DFT results

orthorhombic InSeTeTl [Ima2, orthorhombic], -2% biaxial strain in the (010) plane
functional: PET-OMAD-S (machine-learned potential)
cell volume per atom: 29 Å3/atom

boron nitride, 2D slab
functional: GFN1-xTB (tight binding)
mean 2D Young's modulus: 261.4 N/m

Co4V2O9 [P-3c1]
functional: PBE+U
cell volume per atom: 10 Å3/atom

spinel CdS4Y2 [Fd-3m, cubic], -3% biaxial strain in the (001) plane
functional: r2SCAN
min. optical phonon freq. at Γ (imag. as negative): 54.18 cm⁻¹
mean electronic dielectric constant ε∞: 5.613
direction-averaged n(0): 2.369

TiSiS4 [P-4m2]
functional: LDA
ΔEf: -0.9 eV atom⁻¹

tetragonal CdSi3Sr [I4mm, tetragonal]
functional: PET-MAD-S 1.6 (machine-learned potential)
ΔEf: -0.1 eV atom⁻¹

face-centered cubic ruthenium
functional: GFN1-xTB (tight binding)
G_Hill: 149.5 GPa
VRH Young's modulus: 363.4 GPa
ΔE vs. HCP: 28.96 meV per atom
Voigt-Reuss-Hill Poisson ratio ν_VRH: 0.215
longitudinal sound speed in the polycrystalline material: 5.877 km s⁻¹
polycrystalline transverse sound velocity: 3.540 km s⁻¹
experiment: Ru (P63/mmc): longitudinal speed of sound = 6.53 km/s, transverse speed of sound = 3668 m/s (polycrystal, 293 K); Ru (hcp, P63/mmc): shear modulus = 171 GPa (298 K, approximate), Young's modulus = 414 GPa (293 K, static), Poisson's ratio = 0.25 (298 K, annealed)

cubic BeCo2Ti [Fm-3m, cubic]
functional: SevenNet-0 (machine-learned potential)
G_Hill: 71.87 GPa
VRH Young's modulus: 189.2 GPa
elastic stiffness constant C11: 238.5 GPa
elastic stiffness constant C12: 138.4 GPa
elastic stiffness constant C44: 91.57 GPa
Voigt-Reuss-Hill Poisson ratio ν_VRH: 0.316